K3NbO8 (space group I-42m), +1.2% biaxial strain in the (100) plane by DFT-PBEsol => average volume per atom 15.1 A^3/atom